O4 Ti1 W1 [C2/m], ε$_{biax}$ = -1.5% in the (001) plane, all other strains zero by MACE-MPA-0 (machine-learned potential) => strain energy per atom 6.476 meV atom⁻¹, mean in-plane stress (negative in compression) -5.581 GPa
WMoS2Te2 [P-6m2], +1.5% shear strain between [11-20] and [0001] by MACE-MPA-0+D3(BJ) (machine-learned potential) => strain energy per atom 0.196 meV atom⁻¹, τ$_{shear}$ 0.192 GPa
Se1 Te1 W1, atomically thin sheet, biaxial in-plane strain ε = +1.5% by GGA-PBE => strain energy per atom 5.614 meV atom⁻¹, mean in-plane 2D stress (positive = tensile) 1.735 N/m
PdPt3SiGe3 [Pm], -1% biaxial strain in the (001) plane by PET-OMAD-S (machine-learned potential) => strain energy per atom 2.174 meV atom⁻¹, mean in-plane stress (negative in compression) -2.212 GPa
ordered In$_{0.5}$Ga$_{0.5}$AlO$_3$ [Cm], ε$_{biax}$ = +1% in the (001) plane by PET-MAD-S 1.6 (machine-learned potential) => strain energy per atom 0.816 meV atom⁻¹, mean in-plane stress (negative in compression) 1.179 GPa
Fe2 O12 S3 [R-3], ε$_{biax}$ = -2% in the (0001) plane by MACE-MPA-0 (machine-learned potential) => strain energy per atom 2.460 meV atom⁻¹, mean in-plane stress (negative in compression) -1.434 GPa
Ba2 O9 Sr1 Ti3 [P3m1], ε$_{biax}$ = +1.5% in the (001) plane, all other strains zero by rigid-ion Morse (force field) (remark: doubtful) => strain energy per atom 6.901 meV atom⁻¹, mean in-plane stress (negative in compression) 5.705 GPa
Fe1 Nb1 Se4 [Cm], ε$_{biax}$ = +0.5% in the (100) plane by r2SCAN meta-GGA (remark: doubtful: it includes the strain energy of another functional's geometry) => strain energy per atom -2.631 meV atom⁻¹
As2 Be2 Ca1 [P-3m1], +2% axial strain along [0001] at fixed cross-section by r2SCAN meta-GGA => strain energy per atom 3.257 meV atom⁻¹, axial stress under uniaxial loading (tensile positive) 2.965 GPa
Sn3Si4Ge7 [R3m], +1.6% biaxial strain in the (0001) plane, other dimensions held by PET-MAD-S 1.6 (machine-learned potential) => strain energy per atom 5.804 meV atom⁻¹, mean in-plane stress (negative in compression) 2.305 GPa
cubic potassium tantalum oxide, ε$_{biax}$ = -2% in the (001) plane by r2SCAN meta-GGA => strain energy per atom 18.18 meV atom⁻¹, mean in-plane stress (negative in compression) -11.61 GPa
Au5Ag [P2/m], +2.4% biaxial strain in the (001) plane, other dimensions held by EAM (force field) => strain energy per atom 18.50 meV atom⁻¹, mean in-plane stress (negative in compression) 6.717 GPa
t-hafnium dioxide, -1.2% axial strain in the [001] direction by GGA-PBEsol => strain energy per atom 1.790 meV atom⁻¹, axial stress under uniaxial loading (tensile positive) -4.116 GPa
ordered Cd$_{0.5}$Hg$_{0.5}$S [P-4m2], ε$_{biax}$ = -2.25% in the (001) plane by Stillinger-Weber (force field) => strain energy per atom 8.280 meV atom⁻¹, mean in-plane stress (negative in compression) -2.405 GPa
Co1 Ni2 Pt2 Si4 [P3m1], -1% axial strain in the [0001] direction by SevenNet-0 (machine-learned potential) => strain energy per atom 0.704 meV atom⁻¹, axial stress under uniaxial loading (tensile positive) -1.683 GPa
Ge7Si [C2/m], +1% biaxial strain in the (001) plane by PET-OMAD-S (machine-learned potential) => strain energy per atom 2.044 meV atom⁻¹, mean in-plane stress (negative in compression) 1.432 GPa
wurtzite cuprous iodide, +3% axial strain along [0001] at fixed cross-section by GGA-PBE => strain energy per atom 5.200 meV atom⁻¹, axial stress under uniaxial loading (tensile positive) 2.035 GPa
Si2CGe [Pmn21], -0.75% biaxial strain in the (001) plane by PET-MAD-S 1.6 (machine-learned potential) => strain energy per atom 1.115 meV atom⁻¹, mean in-plane stress (negative in compression) -1.633 GPa
In1 Li2 Pb1 [Fm-3m], ε$_{biax}$ = +1% in the (001) plane by PET-MAD-S 1.6 (machine-learned potential) => strain energy per atom 0.434 meV atom⁻¹, mean in-plane stress (negative in compression) 0.346 GPa
C4 Fe3 Ru1 [R3], ε$_{biax}$ = -2.25% in the (11-20) plane by AM05 (remark: doubtful: it includes the strain energy of another functional's geometry) => strain energy per atom 15.17 meV atom⁻¹
SiGe [P3m1], +3.6% biaxial strain in the (0001) plane by PET-OMAD-S (machine-learned potential) => strain energy per atom 27.52 meV atom⁻¹, mean in-plane stress (negative in compression) 5.473 GPa
TiNbN2 [P4/mmm], +1.6% uniaxial strain along [001], other dimensions held by GGA-PBE => strain energy per atom 4.605 meV atom⁻¹, axial stress under uniaxial loading (tensile positive) 8.844 GPa
ordered PbZr$_{0.5}$Ti$_{0.5}$O$_3$ [Pmm2], +1.5% axial strain in the [100] direction by SevenNet-0 (machine-learned potential) => strain energy per atom 1.123 meV atom⁻¹, axial stress under uniaxial loading (tensile positive) 1.696 GPa
MgFe2O4 [I41/amd], -2.4% uniaxial strain along [100] by PET-OMat-S (machine-learned potential) (remark: doubtful) => strain energy per atom 3.766 meV atom⁻¹, axial stress under uniaxial loading (tensile positive) -4.617 GPa